Formula  Symmetry  System  Theory  Remark  Result  experiment
monoclinic NbTiMo2Si8  Pm  -  r²SCAN+rVV10  -  DOS within ~0.4 eV of E_F 0.465 states/eV per atom  -
orthorhombic VNbN2  Pmm2  -  PET-OMAD-S (machine-learned potential)  -  minimum optical phonon frequency ω_min at the Γ point (imaginary modes negative) 252.8 cm^-1  -
triclinic GeSiN2O  P1  P1 order with 64% unlike pairs  r²SCAN+D3(BJ)  doubtful: it includes the strain energy of another functional's geometry  formation energy per atom -1.31 eV/atom  -
monoclinic AlB5N6  Cm  -2.4% biaxial strain in the (100) plane  GFN1-xTB (tight binding)  -  strain energy E_s 17.83 meV atom⁻¹; average in-plane normal stress (+ tensile, − compressive) -18.31 GPa  -
orthorhombic TaNb  Cmmm  -  DFT (LDA)  -  D_calc 13.25 g/cm^3; mean nearest-neighbor separation 2.809 Å; cell length a 3.239 Å; unit cell dimension b 4.618 Å; lattice parameter c 4.590 Å; ⟨d_NN⟩ (Nb site, 8-fold coordination) 2.815 Å  -
rhombohedral Ga5P3As2  R3m  +1% uniaxial strain along [0001]  DFT-PBEsol  -  strain energy E_s 0.886 meV atom⁻¹; σ (uniaxial, tension positive) 1.470 GPa  -
trigonal HfMoN2  P-3m1  -1% biaxial strain in the (10-10) plane  PW91  -  calculated band-gap energy 0.00 eV  -
WMoSe4  -  sheet, +2.25% uniaxial strain along a shortest lattice vector  DFT-PBE  -  electron band mass 0.42 mₑ  -
tetragonal V4CrN5  I4/m  -  LAK  -  DOS within ~0.2 eV of E_F 0.595 states/eV per atom; spin polarization near E_F 18.04 %; maximum atom-resolved spin moment 2.639 μ_B  -
rhombohedral AlB2N3  R32  at 2 GPa  r²SCAN+rVV10  -  cell volume per atom 9.4 A^3/atom  -
tetragonal In2PAs  P-4m2  -  DFT-PBE  -  minimum optical phonon frequency ω_min at the Γ point (imaginary modes negative) 47.80 cm^-1  -
tetragonal Pb2HfZrO6  P4/mmm  -  DFT-PBE  -  formation energy per atom -2.51 eV/atom  -
trigonal PbZnSeTe  P3m1  -  SevenNet-l3i5 (machine-learned potential)  -  elastic tensor component C11 48.06 GPa; elastic tensor component C12 20.93 GPa; elastic tensor component C13 19.21 GPa; elastic tensor component C33 54.35 GPa; elastic tensor component C44 0.00 GPa  -
B20 MnSi  P213  -  DFT (LDA)  -  net magnetization 0.48 μB/atom  saturation moment per atom 0.2 μB (B20, spontaneous moment per Mn; helimagnetic in zero field)
tetragonal SnSiC2  P-4m2  -1% biaxial strain in the (100) plane  DFT-PBEsol  without LO-TO splitting  maximum zone-center phonon frequency (no LO-TO splitting) 719 cm^-1  -
C49 TiSi2  -  +1.5% shear strain between [100] and [010]  DFT (LDA)  -  DOS within ~0.2 eV of E_F 0.260 states/eV per atom; strain energy E_s 1.205 meV atom⁻¹; shear component of the stress tensor 1.882 GPa  -
CuSbCl4  C2/m  -  PBE+D3(BJ)  doubtful  m_h* (harmonic average over directions) 2.318 mₑ  -
trigonal Ge5C3  P3m1  at 8 GPa  DFT-r2SCAN  -  relative volume variation -6.950 %  -
WRuO4  Cmmm  -1% biaxial strain in the (010) plane  DFT-PBE  -  longest O bond length in the first coordination shell 2.027 Å; out-of-plane strain normal to (010) 0.400 %  -
tetragonal Co3Cu  I4/mmm  +0.8% biaxial strain in the (110) plane  DFT-PBEsol  -  DOS within ~0.2 eV of E_F 1.271 states/eV per atom; average band velocity magnitude at E_F 2.475 10⁵ m/s; spin polarization near E_F -74.57 %; maximum atom-resolved spin moment 1.718 μ_B; strain energy E_s 1.389 meV atom⁻¹; average in-plane normal stress (+ tensile, − compressive) 3.017 GPa  -
orthorhombic Co4Ni3Cu  Pmmm  at 2 GPa  DFT (LDA)  -  DOS within ~0.2 eV of E_F 1.247 states/eV per atom; spin polarization near E_F -69.71 %; maximum atom-resolved spin moment 1.540 μ_B  -
L10 TiAl  -  -  DFT-PBE  -  D_calc 3.834 g/cm^3; mean nearest-neighbor separation 2.825 Å; cell length a 2.825 Å; lattice parameter c 4.061 Å; ⟨d_NN⟩ (Al site, 8-fold coordination) 2.837 Å  TiAl (tetragonal P4/mmm): a = 2.831, c = 4.067 Å (phase in multiphase Ta-doped Ti-Al alloy, XRD Rietveld refinement); TiAl (γ, P4/mmm): density 3.7 g/cm³
hexagonal BaReO3  P6_3mc  -1% biaxial strain in the (0001) plane  DFT-PBEsol  -  DOS within ~0.2 eV of E_F 0.462 states/eV per atom; strain energy E_s 1.844 meV atom⁻¹; average in-plane normal stress (+ tensile, − compressive) -1.665 GPa  -
trigonal Cs2TiWCl6  P-3m1  -  DFT-r2SCAN  doubtful: it includes the strain energy of another functional's geometry  formation energy per atom -1.53 eV/atom  -